Simulation summary

When LiErS2 (space group R-3m) is calculated with r²SCAN, the electron density of states mass is 1.2 m_e, the effective density of conduction states at 300 K is 3.3e+19 per cm³, the distance to the next conduction band is 2.92 eV, the hole mass is 0.95 m_e, the hole density of states mass is 2.8 m_e and the effective density of valence states at 300 K is 1.2e+20 per cm³.

We ran r²SCAN on Fe$_8$NbY$_3$ (space group R3m) and found that its shear modulus is 64.6 GPa, its Young's modulus is 163 GPa, its Poisson ratio is 0.26, its density is 7.03 g/cm³, its hydrostatic bulk modulus is 113 GPa and its universal anisotropy index is 0.06.